DFT results

When monoclinic CH3NH3SnBr3 in Pm is calculated with r²SCAN with spin-orbit coupling, the fraction of the CBM spin texture along a single axis (r2SCAN) is 100 %, the spin splitting at the bottom of the conduction band with the r2SCAN meta-GGA is 55 meV, the conduction-band ΔSO (r2SCAN+SOC) is 0.457 eV, the uniaxial share of the spin texture around the valence band maximum, calculated with r2SCAN is 78 % and the r²SCAN spin-splitting energy ΔE at the VBM is 18 meV. When defect chalcopyrite mercury gallium telluride is calculated with r²SCAN with spin-orbit coupling, the fraction of the CBM spin texture along a single axis (r2SCAN) is 50 %, the r²SCAN-calculated overall uniaxial share of spin polarisation at the conduction band edge is 50 % and the valley splitting energy at the top of the valence band with the r2SCAN meta-GGA is 0.000 meV. We ran r²SCAN with spin-orbit coupling on Cs2Se3 in Cmc21 and found that its fraction of the CBM spin texture along a single axis (r2SCAN) is 96 %, its spin splitting at the bottom of the conduction band with the r2SCAN meta-GGA is 2 meV, its r²SCAN spin-splitting energy ΔE at the VBM is 14 meV, its CBM Rashba splitting parameter calculated with r²SCAN is 0.05 eV Å and its valley splitting energy at the top of the valence band with the r2SCAN meta-GGA is 14 meV. When orthorhombic NaPb2SbS4 in Fmm2 is calculated with r²SCAN with spin-orbit coupling, the fraction of the CBM spin texture along a single axis (r2SCAN) is 96 %, the spin splitting at the bottom of the conduction band with the r2SCAN meta-GGA is 88 meV, the uniaxial share of the spin texture around the valence band maximum, calculated with r2SCAN is 66 %, the r²SCAN spin-splitting energy ΔE at the VBM is 60 meV and the CBM Rashba splitting parameter calculated with r²SCAN is 1.51 eV Å. We ran r²SCAN with spin-orbit coupling on monoclinic Rb3HfSbS2 in Cm and found that its fraction of the CBM spin texture along a single axis (r2SCAN) is 99 % and its valley splitting energy at the top of the valence band with the r2SCAN meta-GGA is 0.000 meV.